Computed values

Compound; Space group; Theory; Remark; Energy of mixing from Ba4GeTeI2 and Ba4GeTeBr2 in the P2/m structure [meV/atom]
monoclinic Ba₄GeTeIBr; P2/m; SCAN; doubtful: it includes the strain energy of another functional's geometry; -7.407